Crystal	Space group	Case	Method	Median MFP of heat-carrying phonons [nm]	Median phonon group velocity (heat-carrying modes) [km/s]	Median relaxation time τ of the heat carriers [ps]
NaYPO₄F	No. 12	T/K = 300	r²SCAN	7.8	3.6	1.9